{"formula": "Cs4HfGeCl12", "sg": "R-3m", "xc": "DFT-r2SCAN", "lowest ω_opt(Γ) (< 0 if imaginary) [cm-1]": 26.35, "average ε_∞": 2.755, "orientationally averaged refractive index in the long-wavelength limit": 1.660}
{"formula": "BiScO3 (bismuth scandate)", "sg": "R3c", "case": "-1% biaxial strain in the (0001) plane", "xc": "mBJ", "CBM effective mass [m_e]": 0.71}